First-principles data

α-Al$_{2}$O$_{3}$, Y$_\text{Al}$–Y$_\text{Al}$, charge +1, spin 1/2, about C1 symmetry, nucleus: Y with 9 O at 2.03 to 2.88 Å, part of the defect, 2.51 Å from the atom with the most spin / HSE06 hybrid DFT / site spin magnetisation (Voronoi-cell integration) -0.005 electrons / l = 0 projected spin population in the atom's PAW sphere -0.002 electrons / integrated d spin density inside the atomic PAW sphere -0.008 electrons / f-orbital spin population in the atom's PAW sphere 0.001 electrons
monoclinic HfO2 in P21/c, Ca on Hf's site next to N on O's site, charge -2, spin 1/2, on the O site with 4 Hf at a mean 2.20 Å, about C1 symmetry, nucleus: Hf with 6 O at 2.08 to 2.24 Å and 1 N at 2.19 Å, 2.19 Å from the atom with the most spin / DD-PBE0 on HSE06 geometries / site spin magnetisation (Voronoi-cell integration) -0.006 electrons